Task: estimate the WC result for the (010) surface plane of ordered InP<sub>0.5</sub>Sb<sub>0.5</sub> (space group P2<sub>1</sub>/m, no. 11) (8.3 Å thick layer).
Answer: WF 4.40 eV

Task: estimate the DFT (r2SCAN) result for the (010) surface of Nb3B4 (space group Immm) (4.9 Å film).
Answer: WF 4.41 eV
Measurements on Nb3B4 (Immm) find a work function of 3.88 eV (extrapolated to 0 K from linear high-temperature dependence).

Q: What does DFT (r2SCAN) give for the (100) surface of Ti2WSi2 (space group P4/mbm) (9.7 Å film)?
A: The WF is 4.32 eV.

Task: estimate the DFT (PBEsol) result for the (10-10) surface plane of Sc<sub>2</sub>InN (space group P6<sub>3</sub>/mmc, no. 194) (5.6 Å thick layer).
Answer: WF 3.82 eV

Task: estimate the BEEF-vdW result for the (10-10) surface of LiYCu2P2 (space group P-3m1) (13.6 Å film).
Answer: WF 4.73 eV

Task: estimate the BEEF-vdW result for the (10-10) surface of PtNi3 (space group R-3m) (4.5 Å film).
Answer: WF 5.19 eV

Q: What does r2SCAN+SOC give for the (110) surface plane of TaCu<sub>2</sub>Zn<sub>3</sub> (space group P4/mmm, no. 123) (6.0 Å thick layer)?
A: The WF is 4.51 eV.

Task: estimate the DFT (PBEsol) result for the (11-20) surface plane of Mg<sub>4</sub>IrRhGe<sub>2</sub> (space group P-6m2, no. 187) (6.4 Å thick layer).
Answer: WF 4.12 eV